Na3Cr2SbO6 [C2/m] by PBE+U -> net moment 0.0 μB/atom
KCrSnO4 [Cc] by PBE+U -> volume 18 Å³/atom